DFT results

crystal; space group; case; theory; result
monoclinic LiCuIn2Se2S2; C2, no. 5; -; PET-OMAD-S+D3(BJ) (machine-learned potential); lowest optical phonon at the zone centre (negative if imaginary) 57.02 cm⁻¹
CBrAs; R3m; -0.5% biaxial strain in the (0001) plane; GLLB-SC; calculated band gap 4.77 eV